Simulation summary

[dielectric-dependent PBE0] amorphous Sn0.6Si0.4O2 on 4H-SiC (remark: a learned potential made the glass): calculated insulator gap = 4.785 eV
[r²SCAN+rVV10] Pbcn Mo2C(101) on P42/nmc HfO2(101): shortest distance across = 2.09 Å, interface dipole = -0.36 eV
[r²SCAN+rVV10] CuSbS2(001) on top of tetragonal PbTiO3(100): work of separation = 0.55 J/m², shortest distance across = 1.98 Å, interface dipole = 0.46 eV
[r²SCAN+rVV10] Os(0001)/Si-ended La2SiO5(010) (X1 oxyorthosilicate type) interface: spacing = 2.07 Å
[r²SCAN+rVV10] Cmcm ScGe2(010) on I4/mcm Cr5B3(001): work of separation = 5.45 J/m², shortest distance across = 2.42 Å, contact potential = 0.72 eV
[HSE06 + spin-orbit coupling] junction between ZnS1−xTex (x = 0.3125) and Zn0.3125Mg0.6875S0.875Te0.125, pseudomorphic on GaAs(001): electron barrier from the first layer into the second = 0.269 eV, hole barrier from the first layer into the second = 0.888 eV, calculated first layer's gap = 2.033 eV, calculated second layer's gap = 3.191 eV
[r²SCAN] NiSi(001) contact to Si(001) with antimony substituted for silicon at the interface, 1.12×10¹⁴ per cm² (remark: a lone dopant may differ; an idealized interface; this method failed its lab check): shift of the electron barrier (doped less clean) = -0.18 eV
[r²SCAN+rVV10 with HSE06 band edges] Pmn21 Ag3PS4(010) on P-3m1 HfSe2(0001): valence offset (film less substrate) = -0.19 eV, conduction offset (film less substrate) = 1.11 eV
[r²SCAN] AlN(0001) covered by NiAs2: interface energy = 2.01 J/m²
[r²SCAN+rVV10 with HSE06 band edges] B(10-11)/CuPN2(100) interface: valence offset (film less substrate) = 1.27 eV, conduction offset (film less substrate) = 0.03 eV
[r²SCAN] B_Ge or B_Si substitutional defect at the C49-TiSi2(010)/Si0.5Ge0.5(001) interface, 0.81×10¹⁴ per cm² (remark: another sort of site lies lower; the reference site may not be converged; an idealized interface; this method failed its lab check): segregation energy (from the interior of Si0.5Ge0.5) = -0.33 eV, segregation energy (from the interior of C49-TiSi2) = 0.31 eV
[HSE06 + spin-orbit coupling] junction between Ge and Si0.5625Ge0.375Sn0.0625, pseudomorphic on Ge(001): electron barrier from the first layer into the second = -0.282 eV, hole barrier from the first layer into the second = 0.282 eV, calculated first layer's gap = 0.716 eV, calculated second layer's gap = 0.716 eV
[r²SCAN] a-Ti0.5Zr0.5O1.71N0.19/4H-SiC stack (remark: a learned potential made the glass): insulator density = 4.421 g/cm³, insulator's optical permittivity = 5.001
[r²SCAN+rVV10 with HSE06 band edges] PtSi(101) deposited on CsICl2(11-20) (remark: this method failed a lab check: a barrier's change between two metals on one substrate): electron barrier = 0.91 eV, hole barrier = 2.30 eV
[r²SCAN+rVV10 with HSE06 band edges] Fd-3m MgIn2S4(100) on F-43m GaP(100): valence offset (film less substrate) = -1.18 eV, conduction offset (film less substrate) = -0.66 eV
[r²SCAN] In2AsP(001) covered by Hf2Ga: interface energy = -0.01 J/m²